vdW-DF-C09 predicts that La4PbGeI4 (C2/m) has a La2PbI2–La2GeI2 mixing energy (R-3m endmembers as reference) of 7.016 meV/atom.